According to PBE, the (001) surface of CrB-type VB (Cmcm) (8.9 Å film) has a mean nearest-neighbour (NN) spacing of 1.973 Å, a height difference between the highest and lowest nuclei in the film of 7.304 Å and a minimum nearest-neighbour distance of 1.739 Å.
At the PBEsol level, hexagonal vanadium molybdenum nitride (VMoN2) (P-6m2) shows a cell volume per atom of 9.1 Å³/atom.
At the PBE+D3 level, a sheet of CdBiO2Cl (P21/m) (1 layer) shows a calculated VBM–CBM gap of 3.15 eV.
According to PBEsol, a (100) film of GaAl3 (about 13 Å thick ({211} on the underlying cubic axes), with Ge for the outermost Ga) (remark: doubtful: the k-mesh, or the interpolation on it, may be too coarse) has a DOS within ~0.2 eV of EF of 0.372 states/eV per atom.
At the r2SCAN level, Ag replacing Si (Ag_{Si}) (site 1 of 2) in orthorhombic ordered Ge0.25Si0.75O2 (Immm) (site fraction 1/9) (remark: doubtful: it includes the strain energy of another functional's geometry) shows a ΔE_sub of 10.87 eV.
At the PBEsol level, a neutral vacant Sn site (Va_{Sn}) (next to 3 S and 3 Se) in a sheet of Sn3S4Se2 (27-atom supercell) shows an out-of-plane distance between the outermost atoms of 3.333 Å, a mean radial displacement of the defect's first coordination shell (positive outward) of -0.383 Å and a displacement d_max of the most displaced host atom of 2.267 Å.
At the HSE06@PBE level, N replacing O (N_{O}) (site 4 of 5) in orthorhombic LaP3O9 (C2221) (site fraction 1/18) shows a calculated largest spacing between adjacent energy levels near the Fermi level of 4.207 eV, a calculated ε(lowest unoccupied) − ε(highest occupied) of 2.604 eV and a net μ_spin per cell of 1 μB.
According to r2SCAN, the (11-20) surface of TaW2MoN4 (P3m1) (5.7 Å film) has a work function φ of 4.34 eV.
At the PBEsol level, In substituting for Ti in cubic SrTiO3 (Pm-3m) (25% In) (remark: doubtful) shows a net μ_spin per cell of 0.139 μB and a largest atomic spin magnetic moment of 0.013 μB.
At the PET-OMat-S (machine-learned potential) level, HfZr2TiO8 (Cmm2) shows a cell volume per atom of 12.4 Å³/atom.
At the PET-OMat-S (machine-learned potential) level, Sb replacing Sn (Sb_{Sn}) in trigonal SnGe9Si2 (P3m1) (site fraction 1/4) shows a ΔE_sub of 0.20 eV.
According to CHGNet 0.3.0 (machine-learned potential), the (11-20) face of rhombohedral CuFe intermetallic (R-3m) (4.9-Å-thick slab) has a surface formation energy of 1.50 J m⁻².
At the HSE06@PBE level, the (001) surface of Na4ZnCdS4 (I222) (5.4 Å film) shows a calculated Eg^dir of 3.230 eV.
According to r2SCAN, the (001) face of orthorhombic TaW2 intermetallic (Fmmm) (6.7-Å-thick slab) (remark: doubtful: it includes the strain energy of another functional's geometry) has a surface formation energy of 3.61 J m⁻².
At the SevenNet-l3i5+D3(BJ) (machine-learned potential) level, a neutral Si antisite on the Ti site (Si_{Ti}) in monoclinic TiSi2O6 (C2) (36 atoms per supercell, pure elements as reference) shows an E_f of 0.44 eV.
According to rSCAN, monoclinic ordered Si1.5Ge0.5C (P21) has a DOS within ~0.4 eV of EF of 0.100 states/eV per atom.
According to LDA, Ga replacing Zn (Ga_{Zn}) in trigonal copper zinc oxide (CuZnO2) (P3m1) (Ga doping level: 25%) has a DOS within ~0.4 eV of EF of 0.557 states/eV per atom.
At the PBE level, Ni replacing Ag (Ni_{Ag}) (site 1 of 2) in tetragonal LiAg3 intermetallic (I4/mmm) (Ni doping level: 16.7%) shows a DOS within ~0.4 eV of EF of 0.403 states/eV per atom.
According to PBE, trigonal Sn5SiGe6 (P31m) has an a of 7.462 Å and a cell parameter along the c axis of 7.075 Å.
According to PET-OMat-S (machine-learned potential), a neutral Hg interstitial in Hg2ZnS3 (P3m1) (24-atom cell, from the pure elements) has an E_f of 2.11 eV.
At the PET-OMat-S (machine-learned potential) level, Sb replacing Ge (Sb_{Ge}) in tetragonal ordered Ge0.5Si0.5O2 (I-4) (site fraction 1/5) shows a ΔE_sub of 2.34 eV.
According to PBEsol, monoclinic ordered Si1.5Ge1.5N4 (C2) has a B0 of 229 GPa.
According to PBE, a sheet of MoS2 has a VBM depth below vacuum of 5.94 eV.
According to PBE, orthorhombic ordered KCl0.6Br0.4 (Immm) (remark: doubtful: it includes the strain energy of another functional's geometry) has an enthalpy of formation of -2.05 eV per atom.
At the HSE06@PBE level, rhombohedral ZnSiN2 (R3m) shows a calculated Eg^dir of 2.064 eV.
At the PBEsol level, a neutral Al antisite on the P site (Al_{P}) (next to 3 Al and 1 In) in rhombohedral InAl4P3As2 (R3m) (40 atoms per supercell, pure elements as reference) (remark: doubtful: it includes the strain energy of another functional's geometry) shows an E_f of 3.39 eV.
At the PBE+D4 level, a neutral Ba vacancy in BaAl4 (I4/mmm) (25-atom cell, Ba-rich) (remark: doubtful: it includes the strain energy of another functional's geometry) shows an E_f of 3.35 eV.
According to SevenNet-0+D3(BJ) (machine-learned potential), a neutral Si vacancy in MgSiO3 (R3c) (40-atom cell, from the pure elements) has an E_f of 12.52 eV.
According to LDA, hexagonal NbMoSe2Te2 (P-6m2) (remark: doubtful) has a DOS within ~0.4 eV of EF of 0.513 states/eV per atom.
According to PBE+D3(BJ), P replacing S (P_{S}) (site 4 of 7) in monoclinic W2Mo2S7Se (Cm) (site fraction 1/14) has an a of 24.66 Å, a unit-cell edge length b of 3.179 Å, a cell parameter along the c axis of 5.503 Å, an average distance from the dopant site to its 3 nearest neighbors of 2.413 Å and a change in cell volume per atom of -0.774 %.
According to PBE+D3(BJ), a two-dimensional (2D) nanosheet of monoclinic In3GaTe2Se2 (Cm) (1L nanosheet) has a calculated VBM–CBM gap of 1.25 eV.
According to r2SCAN, matlockite-type BaFCl (P4/nmm) has an electron effective mass m* of 0.56 m₀.